{"formula": "tetragonal tin(101)/D03 LaMg3(110)", "xc": "r²SCAN+rVV10", "work of separation per unit area [J/m^2]": 1.79, "closest atomic contact across the interface [Å]": 2.95, "contact potential difference Φ(Sn) − Φ(LaMg3) [eV]": 0.561}
{"formula": "bct indium(110)/orthorhombic indium(I) iodide (111), fit 3", "xc": "r²SCAN+rVV10", "remark": "this method failed a lab check: work of separation", "work of separation per unit area [J/m^2]": 0.435}
{"formula": "cubic gallium antimonide (100)/cubic calcium selenide (100), fit 2", "xc": "r²SCAN+rVV10", "work of separation per unit area [J/m^2]": 0.670, "closest atomic contact across the interface [Å]": 2.69, "potential step due to the interface dipole [eV]": 1.15}
{"formula": "Pm-3m NdZn(110) on I-42d AgInS2(101)", "xc": "r²SCAN+rVV10", "remark": "this method failed a lab check: work of separation", "work of separation per unit area [J/m^2]": 1.96}